| formula | system | theory | remark | binding energy of H relative to an interstitial H 5.2 Å into the amorphous SiO2, EF at the valence-band maximum of Si (positive = bound) [eV] | EB for H relative to H_i 5.2 Å into a-SiO2 (EF at Si midgap, EB > 0 bound) [eV] | Eb (>0 bound) vs. interstitial H at 5.2 Å in a-SiO2, EF = E_CBM(Si) [eV] |
|---|---|---|---|---|---|---|
| O dangling bond (backed by one Si) with added H near the interface of SiO2 on Si(001) under 1.5% biaxial tension | distance from interface 1 into the amorphous SiO2: 5.4 Å | DFT-r2SCAN | one site in one model; a lower structure may be missing; the same calculation in HSE06 missed its lab check | 3.43 | 3.43 | 3.43 |